Simulation summary

We ran optB88-vdW//rev-vdW-DF2 on HN(CH$_3$)$_2$ on tetragonal MoSi$_2$(112) with Si termination (remark: the same calculation in rev-vdW-DF2 missed its lab check on binding energies) and found that its harmonic free energy of adsorption at 10 Pa (200 °C) is -0.12 eV, its harmonic free energy of adsorption at 10 Pa (300 °C) is 0.14 eV and its harmonic free energy of adsorption at 10 Pa (400 °C) is 0.39 eV.
When CH$_3$NH$_2$/Mo(321) is calculated with rev-vdW-DF2 (remark: this method missed its lab check on binding energies), the harmonic free energy of adsorption at 10 Pa (200 °C) is -0.15 eV, the harmonic free energy of adsorption at 10 Pa (300 °C) is 0.08 eV and the harmonic free energy of adsorption at 10 Pa (400 °C) is 0.32 eV.
We ran optB88-vdW//rev-vdW-DF2 on C2H6 adsorbed on Si-terminated ZrSi2(021) (axes c < a < b) (remark: the same calculation in rev-vdW-DF2 missed its lab check on binding energies) and found that its harmonic free energy of adsorption at 10 Pa (200 °C) is 0.68 eV, its harmonic free energy of adsorption at 10 Pa (300 °C) is 0.86 eV and its harmonic free energy of adsorption at 10 Pa (400 °C) is 1.04 eV.
When CH$_4$/Ru(10$\bar{1}$1) is calculated with rev-vdW-DF2 (remark: this method missed its lab check on binding energies), the harmonic free energy of adsorption at 10 Pa (200 °C) is 0.67 eV, the harmonic free energy of adsorption at 10 Pa (300 °C) is 0.84 eV and the harmonic free energy of adsorption at 10 Pa (400 °C) is 1.00 eV.
We ran rev-vdW-DF2 on CH$_2$CCH$_2$/Ir(111) (remark: this method missed its lab check on binding energies) and found that its harmonic free energy of adsorption at 10 Pa (200 °C) is -1.29 eV, its harmonic free energy of adsorption at 10 Pa (300 °C) is -1.01 eV and its harmonic free energy of adsorption at 10 Pa (400 °C) is -0.74 eV.
When NbF$_3$ adsorbate on NbSi$_2$(10$\bar{1}$2), Si-terminated is calculated with rev-vdW-DF2 (remark: this method missed its lab check on binding energies; the surface itself rearranges; some starts fell apart, so it may be short-lived), the harmonic free energy of adsorption at 10 Pa (200 °C) is -1.98 eV, the harmonic free energy of adsorption at 10 Pa (300 °C) is -1.68 eV and the harmonic free energy of adsorption at 10 Pa (400 °C) is -1.38 eV.
We ran optB88-vdW//rev-vdW-DF2 on SiH$_2$(CH$_3$)$_2$/Cu(111) (remark: the same calculation in rev-vdW-DF2 missed its lab check on binding energies) and found that its harmonic free energy of adsorption at 10 Pa (200 °C) is 0.70 eV, its harmonic free energy of adsorption at 10 Pa (300 °C) is 0.93 eV and its harmonic free energy of adsorption at 10 Pa (400 °C) is 1.16 eV.
When Al(N(CH3)2)3 adsorbed on Al-terminated γ-TiAl(110) is calculated with optB88-vdW//rev-vdW-DF2 (remark: the same calculation in rev-vdW-DF2 missed its lab check on binding energies), the harmonic free energy of adsorption at 10 Pa (200 °C) is -1.19 eV, the harmonic free energy of adsorption at 10 Pa (300 °C) is -0.87 eV and the harmonic free energy of adsorption at 10 Pa (400 °C) is -0.55 eV.